Computed values

monoclinic AuCu2Sn3 (Cm) by r²SCAN → mean density of states in a window of roughly ±0.4 eV centred on E_F 0.344 states/eV per atom
V4AlSe8 (F-43m), on the lattice of V4AlS8 by WC → mean density of states in a window of roughly ±0.4 eV centred on E_F 0.686 states/eV per atom, maximum local spin moment 0.000 μB